Calculated properties

| Formula | Symmetry | Method | Energy of formation [eV/atom] | observed |
|---|---|---|---|---|
| Sr₃SiO₅ | I4/mcm, No. 140 | DFT-r2SCAN | -3.21 | - |
| potassium gold antimonide K₂AuSb | Cmcm, No. 63 | r2SCAN+rVV10 | -0.59 | - |
| ZnBeSi₂N₄ | I4̄, No. 82 | HSE06+D3 | -1.14 | - |
| manganese iridium oxide MnIrO₄ | I4₁md, No. 109 | DFT-r2SCAN | -1.46 | - |
| MgScAlO4 | R3m | DFT-HSE06 | -3.23 | - |
| radium calcium oxide RaCaO₂ | Pnma, No. 62 | DFT-r2SCAN | -2.82 | - |
| intermetallic Zr₃ZnGa₃ | C2/m, No. 12 | DFT-r2SCAN | -0.64 | - |
| Ca16Cr15NbO48 | P-1 | r2SCAN+U | -2.70 | - |
| Zn₂SiO₄-II | - | DFT-HSE06 | -2.15 | Zn2SiO4 (willemite, R-3): formation enthalpy -1636.5 kJ/mol (298 K) |
| zirconium tin selenide ZrSn₂Se₄ | Pbam, No. 55 | r2SCAN+rVV10 | -0.91 | - |
| zirconium manganese silicide ZrMn₆Si₆ | P6/mmm, No. 191 | DFT-r2SCAN | -0.44 | - |
| intermetallic Co₃Pd₅ | P4/mmm, No. 123 | DFT-r2SCAN | 0.01 | - |
| intermetallic Sc₃₁HfAg₃₂ | Im3̄m, No. 229 | DFT-r2SCAN | -0.25 | - |
| intermetallic GdTaRu₂ | P4/mmm, No. 123 | DFT-r2SCAN | -0.39 | - |
| Co₆Ge₂B | Amm2, No. 38 | DFT-r2SCAN | -0.03 | - |
| Tb6AuTe5 | C2/m | DFT-r2SCAN | -1.51 | - |